Calculated properties

Calculations on hexagonal AuCuGa$_{2}$O$_{4}$ (gold copper gallium oxide) (P$\bar{6}$m2) (at 16 gigapascals) with HSE yield a lattice parameter along the a axis of 2.899 Å, a unit-cell parameter c of 11.68 Å, a ρ of 9.062 g/cc, a mean nearest-neighbour distance of 1.907 Å, a shortest O nearest-neighbour distance of 1.813 Å and a distance from O to its farthest first-shell neighbor of 2.039 Å.